First-principles data

Task: estimate the r²SCAN+U shifted to the HSE06 gap result for tetragonal AlGaCoO₄ in P4₁22.
Answer: refractive index at 589 nm (across c) 1.89 and refractive index at 589 nm (along c) 1.91